DFT results

Calculations on an isolated neutral Tl–Bi atom pair (lowest state found, classical two-body scattering using the repulsive portion of V(R), COM collision energy) with scalar-relativistic LDA (remark: not checked against measurements) yield a diffusion cross-section Q⁽¹⁾ at E = 100 eV of 6.27 Å², a diffusion cross-section Q⁽¹⁾ at E = 300 eV of 4.24 Å², a diffusion cross-section Q⁽¹⁾ at E = 1000 eV of 2.54 Å² and a diffusion cross-section Q⁽¹⁾ at E = 3000 eV of 1.46 Å². With LAK on r²SCAN geometries, we obtain for a Zn atom (bonded to 4 O; 3.78 Å from the defect) at an O vacancy holding one H (charge -1; as H on metal; the missing O was bonded to 2 In and 2 Zn; nearest metals Zn at 1.9 Å, In at 2.1 Å, In at 2.1 Å, Zn at 2.5 Å and In at 3.2 Å) in amorphous In-Ga-Zn-O (In:Ga:Zn = 5:1:6) (remark: such values missed their lab check; a learned potential made the glass; it may ionize in a larger cell; metals trap two of the electrons, and in HSE06 such forms are almost never as stable as charge +1) a C_Q (e²qQ/h) of ⁶⁷Zn of 23.0 MHz.